Formula & Case & Method & Remark & Result \\
\hline
vacancy-compensated Ba-doped Pca2₁ Hf0.5Zr0.5O2, Ba on 3.12% of cation sites and vacancies on 1.56% of O sites & (111) thin film under -3% biaxial strain, one quasirandom Zr16Hf15BaO63 supercell & DFT (LDA) & not checked against measurements & direction-averaged clamped-strain static permittivity 22.4; ε⊥ (static, normal to the film plane, fixed strain) 23.8; mean optical dielectric constant 5.35; long-axis (a) static dielectric constant, strain-clamped 19.1; strain-clamped static dielectric constant εbb 22.4; static dielectric constant along the polar c axis at fixed strain 25.7 \\
tetragonal Hf0.5Zr0.5O2 in P42/nmc with Gd at 12.5% and Ce at 6.25% of the cation sites and O vacancies at 3.12% of the O sites for charge neutrality & fully relaxed, single Hf13Zr13Gd4Ce2O62 SQS & r2SCAN+rVV10 & this method missed its lab check; the tetragonal cell is distorted, and is tetragonal only on average; nearer to cubic than to tetragonal & direction-averaged clamped-strain static permittivity 27.7; minimum principal value of the static relative permittivity tensor at fixed strain 26.2; middle eigenvalue of the static dielectric tensor at fixed strain 27.3; largest principal static relative permittivity ε^S 29.7 \\
perovskite-type SrTiO3 in which barium replaces 1 of the strontium atoms in 4 formula units & (001) film at -2% biaxial strain, space group Cmm2, pseudocubic axes a ≤ b, single domain at 0 K and fixed strain & r2SCAN+rVV10 with PBEsol's Born charges and ε∞ & this method missed its lab check; a very soft mode makes the permittivity uncertain normal to the film; for one orientation of the dopants; the cell is polar, so this may be a frozen ferroelectric's response; its symmetry isn't settled; omits the quantum motion that keeps real SrTiO3 non-polar & avg. static dielectric constant κ 79.8; lower bound on the static permittivity normal to the film 37.0; a-axis static dielectric constant 96.5; static permittivity in the b direction 101; lower bound on the static permittivity along c 37.0 \\
tetragonal (P42/nmc) Hf0.5Zr0.5O2 with La on 3.12% of the cation sites, Ga on 3.12% of the cation sites and compensating vacancies on 1.56% of the O sites & stress-free, one quasi-random Hf15Zr15LaGaO63 cell & DFT-PBEsol & the same calculation in r2SCAN+rVV10 missed its lab check; the tetragonal cell is distorted, and is tetragonal only on average; the cell is held, and may deform if free; linear only in small fields & direction-averaged clamped-strain static permittivity 47.7; minimum principal value of the static relative permittivity tensor at fixed strain 21.8; middle eigenvalue of the static dielectric tensor at fixed strain 50.1; largest principal static relative permittivity ε^S 71.2 \\
8-formula-unit anatase TiO2 cell containing 2 La_Ti and 2 Cl_O & lowest-energy configuration in the search, zero-stress geometry, symmetry P-1, a ≤ b along the parent anatase axes, single-domain crystal at constant strain, 0 K & DFT (LDA) & the same calculation in r2SCAN+rVV10 missed its lab check; the anatase cell is probably only metastable; the anatase cell is partly reconstructed & avg. static dielectric constant κ 17.3; a-axis static dielectric constant 15.1; static permittivity in the b direction 20.7; static dielectric tensor component εcc 16.1 \\
monoclinic (P21/c) Hf0.5Zr0.5O2 with Sn on 6.25% of the cation sites & clamped to the polar phase's (001) plane at 0% biaxial strain, in its own lowest orientation, one quasi-random Hf15Zr15Sn2O64 cell & DFT-PBEsol & not checked against measurements & direction-averaged clamped-strain static permittivity 19.3; out-of-plane static permittivity at fixed strain, long axis along the film normal and twofold axis in plane 16.1; mean optical dielectric constant 5.15; minimum principal value of the static relative permittivity tensor at fixed strain 15.8; middle eigenvalue of the static dielectric tensor at fixed strain 20.6; largest principal static relative permittivity ε^S 21.5 \\
Pca2₁ HfO2 with 6.25% Ce on the cation sites & (111) thin film under +2% biaxial strain, one quasirandom Hf30Ce2O64 supercell & r2SCAN+rVV10 & not checked against measurements & direction-averaged clamped-strain static permittivity 24.5; ε⊥ (static, normal to the film plane, fixed strain) 22.9; mean optical dielectric constant 4.87; long-axis (a) static dielectric constant, strain-clamped 21.0; strain-clamped static dielectric constant εbb 26.7; static dielectric constant along the polar c axis at fixed strain 25.9 \\
t-phase ZrO2 (space group P42/nmc) & epitaxially strained to the (011) plane of the polar phase at +3% biaxial strain, in its own lowest-energy orientation & DFT-PBEsol & the same calculation in r2SCAN+rVV10 missed its lab check; the tetragonal cell is distorted, and is tetragonal only on average; linear only in small fields & direction-averaged clamped-strain static permittivity 32.9; out-of-plane static dielectric constant (constant strain, c axis in plane) 37.1; minimum principal value of the static relative permittivity tensor at fixed strain 19.5; middle eigenvalue of the static dielectric tensor at fixed strain 37.1; largest principal static relative permittivity ε^S 42.2 \\
monoclinic P21/c Hf0.5Zr0.5O2 with 12.5% cation-site Tb doping and 3.12% of O sites vacant for charge compensation & fully relaxed, single Hf14Zr14Tb4O62 SQS & DFT-r2SCAN & - & direction-averaged clamped-strain static permittivity 18.8; minimum principal value of the static relative permittivity tensor at fixed strain 16.2; middle eigenvalue of the static dielectric tensor at fixed strain 19.3; largest principal static relative permittivity ε^S 20.9 \\
Hf0.5Zr0.5O2 in the tetragonal P42/nmc structure with Ca replacing 3.12% of the cations, charge-balanced by vacancies on 1.56% of the O sites & in-plane lattice fixed to the polar phase's (111) plane at -1% biaxial strain, most stable orientation of this phase, one Zr16Hf15CaO63 special quasirandom structure & r2SCAN+rVV10 & this method missed its lab check; the tetragonal cell is distorted, and is tetragonal only on average & direction-averaged clamped-strain static permittivity 30.8; clamped static out-of-plane κ for a fourfold axis about 55° to the film normal 29.4; minimum principal value of the static relative permittivity tensor at fixed strain 21.5; middle eigenvalue of the static dielectric tensor at fixed strain 32.1; largest principal static relative permittivity ε^S 38.8 \\
Ge-alloyed anatase TiO2 with 4 Ge on the Ti sublattice per 8 formula units & single stress-free SQS cell, P2221, axes as in undistorted anatase, a ≤ b, mechanically clamped monodomain at 0 K & r2SCAN+rVV10 with PBEsol's Born charges and ε∞ & this method missed its lab check & avg. static dielectric constant κ 19.8; a-axis static dielectric constant 22.5; static permittivity in the b direction 22.5; static dielectric tensor component εcc 14.3 \\
rutile TiO2 & (101) film clamped to the lattice of MoO2, space group P1, the ideal rutile cell's axes, single domain at 0 K and fixed strain & DFT (LDA) & the same calculation in r2SCAN+rVV10 missed its lab check; undoped rutile TiO2 comes out much too soft & avg. static dielectric constant κ 161; total (electronic + ionic) out-of-plane dielectric constant 151; a-axis static dielectric constant 107; static permittivity in the b direction 125; static dielectric tensor component εcc 252 \\
vacancy-compensated Gd-doped Pca2₁ ZrO2, Gd on 6.25% of cation sites and vacancies on 1.56% of O sites & (001) thin film under -1% biaxial strain, one quasirandom Zr30Gd2O63 supercell & DFT-r2SCAN & not checked against measurements & direction-averaged clamped-strain static permittivity 26.7; ε⊥ (static, normal to the film plane, fixed strain) 32.4; mean optical dielectric constant 4.96; long-axis (a) static dielectric constant, strain-clamped 21.1; strain-clamped static dielectric constant εbb 26.7; static dielectric constant along the polar c axis at fixed strain 32.4 \\
La/Al co-doped SrTiO3 perovskite (1 La replacing Sr and 1 Al replacing Ti per 4 f.u.) & lowest arrangement found, (111) film clamped to the lattice of SrRuO3, space group P1, pseudocubic axes a ≤ b ≤ c, single domain at 0 K and fixed strain & r2SCAN+rVV10 with PBEsol's Born charges and ε∞ & this method missed its lab check; functionals disagree on how polar it is; for one orientation of the dopants; the cell is polar, so this may be a frozen ferroelectric's response; omits the quantum motion that keeps real SrTiO3 non-polar & avg. static dielectric constant κ 167; total (electronic + ionic) out-of-plane dielectric constant 129; a-axis static dielectric constant 151; static permittivity in the b direction 276; static dielectric tensor component εcc 75.1 \\
monoclinic (P21/c) HfO2 with B on 12.5% of the cation sites and compensating vacancies on 3.12% of the O sites & stress-free, one quasi-random Hf28B4O62 cell & DFT (LDA) & - & direction-averaged clamped-strain static permittivity 15.4; minimum principal value of the static relative permittivity tensor at fixed strain 13.5; middle eigenvalue of the static dielectric tensor at fixed strain 15.8; largest principal static relative permittivity ε^S 16.9 \\
monoclinic HfO2 (P21/c) with uncompensated O vacancies on 1.56% of O sites & σ = 0, Hf32O63 supercell & DFT-PBEsol & not checked against measurements & direction-averaged clamped-strain static permittivity 18.3; mean optical dielectric constant 5.12; minimum principal value of the static relative permittivity tensor at fixed strain 14.9; middle eigenvalue of the static dielectric tensor at fixed strain 18.9; largest principal static relative permittivity ε^S 21.1 \\
8-formula-unit anatase TiO2 cell containing 2 Sc_Ti and 2 Cl_O & lowest-energy configuration found, relaxed to zero stress, space group P1, parent anatase axes with a ≤ b, single domain at 0 K and constant strain & DFT (LDA) & the same calculation in r2SCAN+rVV10 missed its lab check & avg. static dielectric constant κ 25.5; a-axis static dielectric constant 32.2; static permittivity in the b direction 33.4; static dielectric tensor component εcc 10.9 \\
polar Pca2₁ phase of ZrO2 with 3.12 cat.% Ca and 6.25 cat.% Nb & fully relaxed, single Zr29Nb2CaO64 SQS & DFT (LDA) & - & direction-averaged clamped-strain static permittivity 25.3; long-axis (a) static dielectric constant, strain-clamped 22.0; strain-clamped static dielectric constant εbb 27.8; static dielectric constant along the polar c axis at fixed strain 25.9 \\
Hf0.5Zr0.5O2 in the tetragonal P42/nmc structure with Sr replacing 3.12% of the cations, charge-balanced by vacancies on 1.56% of the O sites & in-plane lattice fixed to the polar phase's (001) plane at -2% biaxial strain, most stable orientation of this phase, one Zr16Hf15SrO63 special quasirandom structure & DFT-PBEsol & the same calculation in r2SCAN+rVV10 missed its lab check; linear only in small fields & direction-averaged clamped-strain static permittivity 51.7; zero-frequency relative permittivity along the film normal at constant strain, with the tetrad axis parallel to the normal 22.7; minimum principal value of the static relative permittivity tensor at fixed strain 22.4; middle eigenvalue of the static dielectric tensor at fixed strain 57.4; largest principal static relative permittivity ε^S 75.2 \\
tetragonal (P42/nmc) Hf0.25Zr0.75O2 with Y on 12.5% of the cation sites and compensating vacancies on 3.12% of the O sites & stress-free, one quasi-random Zr21Hf7Y4O62 cell & DFT-PBEsol & the same calculation in r2SCAN+rVV10 missed its lab check; the tetragonal cell is distorted, and is tetragonal only on average & direction-averaged clamped-strain static permittivity 35.3; minimum principal value of the static relative permittivity tensor at fixed strain 30.9; middle eigenvalue of the static dielectric tensor at fixed strain 36.0; largest principal static relative permittivity ε^S 38.9 \\
m-phase ZrO2 (P21/c) containing barium at 3.12% and niobium at 6.25% of all cations & fully relaxed, single Zr29Nb2BaO64 SQS & DFT-HSE06 & - & direction-averaged clamped-strain static permittivity 21.7; minimum principal value of the static relative permittivity tensor at fixed strain 17.5; middle eigenvalue of the static dielectric tensor at fixed strain 22.8; largest principal static relative permittivity ε^S 24.6 \\
polar orthorhombic (Pca21) ZrO2 with La on 6.25% of the cation sites, Ga on 6.25% of the cation sites and compensating vacancies on 3.12% of the O sites & stress-free, one quasi-random Zr28La2Ga2O62 cell & DFT-HSE06 & the polar phase is strongly distorted; linear only in small fields & direction-averaged clamped-strain static permittivity 31.4; long-axis (a) static dielectric constant, strain-clamped 21.1; strain-clamped static dielectric constant εbb 29.4; static dielectric constant along the polar c axis at fixed strain 43.6 \\
tetragonal (P42/nmc) HfO2 with Ba on 3.12% of the cation sites and compensating vacancies on 1.56% of the O sites & clamped to the polar phase's (001) plane at -2% biaxial strain, in its own lowest orientation, one quasi-random Hf31BaO63 cell & DFT-r2SCAN & the same calculation in r2SCAN+rVV10 missed its lab check; the tetragonal cell is distorted, and is tetragonal only on average & direction-averaged clamped-strain static permittivity 30.6; out-of-plane static dielectric constant (constant strain, c axis in plane) 28.4; minimum principal value of the static relative permittivity tensor at fixed strain 26.0; middle eigenvalue of the static dielectric tensor at fixed strain 28.0; largest principal static relative permittivity ε^S 37.9 \\
vacancy-compensated La-doped Pca2₁ Hf0.5Zr0.5O2, La on 12.5% of cation sites and vacancies on 3.12% of O sites & (111) thin film under 0% biaxial strain, one quasirandom Hf14Zr14La4O62 supercell & DFT-r2SCAN & not checked against measurements & direction-averaged clamped-strain static permittivity 28.2; ε⊥ (static, normal to the film plane, fixed strain) 27.0; mean optical dielectric constant 4.78; long-axis (a) static dielectric constant, strain-clamped 24.7; strain-clamped static dielectric constant εbb 27.1; static dielectric constant along the polar c axis at fixed strain 32.8 \\
vacancy-compensated Sc-doped Pca2₁ HfO2, Sc on 6.25% of cation sites and vacancies on 1.56% of O sites & (001) thin film under -2% biaxial strain, one quasirandom Hf30Sc2O63 supercell & r2SCAN+rVV10 & not checked against measurements & direction-averaged clamped-strain static permittivity 19.5; ε⊥ (static, normal to the film plane, fixed strain) 21.0; mean optical dielectric constant 4.71; long-axis (a) static dielectric constant, strain-clamped 17.3; strain-clamped static dielectric constant εbb 20.1; static dielectric constant along the polar c axis at fixed strain 21.0 \\
tetragonal ZrO2 in P42/nmc with Ga at 6.25% and Sc at 6.25% of the cation sites and O vacancies at 3.12% of the O sites for charge neutrality & fully relaxed, single Zr28Ga2Sc2O62 SQS & DFT (LDA) & the same calculation in r2SCAN+rVV10 missed its lab check & direction-averaged clamped-strain static permittivity 30.0; minimum principal value of the static relative permittivity tensor at fixed strain 28.4; middle eigenvalue of the static dielectric tensor at fixed strain 29.8; largest principal static relative permittivity ε^S 31.7 \\
P42/nmc tetragonal HfO2 containing 12.5% cerium on the metal sites & in-plane lattice fixed to the polar phase's (001) plane at 0% biaxial strain, most stable orientation of this phase, one Hf28Ce4O64 special quasirandom structure & DFT-r2SCAN & the same calculation in r2SCAN+rVV10 missed its lab check; the tetragonal cell is distorted, and is tetragonal only on average & direction-averaged clamped-strain static permittivity 37.6; out-of-plane static dielectric constant (constant strain, c axis in plane) 42.0; minimum principal value of the static relative permittivity tensor at fixed strain 21.8; middle eigenvalue of the static dielectric tensor at fixed strain 36.2; largest principal static relative permittivity ε^S 54.6 \\
Sr-doped anatase TiO2 with 1 Sr on the Ti sublattice and 2 H at interstitial sites per 16 f.u. & lowest-energy configuration found, relaxed to zero stress, space group C2, parent anatase axes with a ≤ b, single domain at 0 K and constant strain & r2SCAN+rVV10 with PBEsol's Born charges and ε∞ & this method missed its lab check & avg. static dielectric constant κ 37.9; a-axis static dielectric constant 43.4; static permittivity in the b direction 43.4; static dielectric tensor component εcc 26.8 \\
m-phase ZrO2 (P21/c) containing aluminum at 6.25% and tantalum at 6.25% of all cations & in-plane lattice fixed to the polar phase's (001) plane at -2% biaxial strain, most stable orientation of this phase, one Zr28Al2Ta2O64 special quasirandom structure & DFT-r2SCAN & not checked against measurements & direction-averaged clamped-strain static permittivity 19.7; out-of-plane static permittivity at fixed strain, long axis along the film normal and twofold axis in plane 16.6; mean optical dielectric constant 4.85; minimum principal value of the static relative permittivity tensor at fixed strain 16.3; middle eigenvalue of the static dielectric tensor at fixed strain 21.3; largest principal static relative permittivity ε^S 21.6 \\
monoclinic P21/c ZrO2 with 6.25% cation-site Lu doping and 1.56% of O sites vacant for charge compensation & in-plane lattice fixed to the polar phase's (001) plane at +2% biaxial strain, most stable orientation of this phase, one Zr30Lu2O63 special quasirandom structure & r2SCAN+rVV10 & not checked against measurements & direction-averaged clamped-strain static permittivity 19.2; εr,⊥ (static, clamped), long axis and twofold axis in the film's plane 21.6; mean optical dielectric constant 4.78; minimum principal value of the static relative permittivity tensor at fixed strain 16.3; middle eigenvalue of the static dielectric tensor at fixed strain 19.6; largest principal static relative permittivity ε^S 21.6 \\
ZrO2 in the tetragonal P42/nmc structure with Mg replacing 3.12% of the cations, charge-balanced by vacancies on 1.56% of the O sites & in-plane lattice fixed to the polar phase's (001) plane at -3% biaxial strain, most stable orientation of this phase, one Zr31MgO63 special quasirandom structure & DFT (LDA) & the same calculation in r2SCAN+rVV10 missed its lab check & direction-averaged clamped-strain static permittivity 32.9; zero-frequency relative permittivity along the film normal at constant strain, with the tetrad axis parallel to the normal 20.5; minimum principal value of the static relative permittivity tensor at fixed strain 20.5; middle eigenvalue of the static dielectric tensor at fixed strain 36.6; largest principal static relative permittivity ε^S 41.7 \\
Sn-substituted rutile TiO2 (1 Sn_Ti per 8-f.u. cell) & coherent (101) epilayer on RuO2 substrate, SG P1, ideal rutile crystal axes, single domain, 0 K, const. strain & DFT-PBEsol & the same calculation in r2SCAN+rVV10 missed its lab check; a very soft mode makes the permittivity uncertain normal to the film; functionals disagree on whether it's polar; for one orientation of the dopants; the cell is polar, so this may be a frozen ferroelectric's response; undoped rutile TiO2 comes out much too soft & avg. static dielectric constant κ 244; total (electronic + ionic) out-of-plane dielectric constant 307; a-axis static dielectric constant 322; static permittivity in the b direction 189; static dielectric tensor component εcc 222 \\